First-principles data

Ni-In compound Ni3In (P63/mmc), Si_{Ni} center, 1 in 18
functional: HISS
DOS near EF (about ±0.4 eV): 0.245 states/eV per atom
spin polarisation near the Fermi level: -0.17 %
maximum atom-resolved spin moment: 0.903 μ_B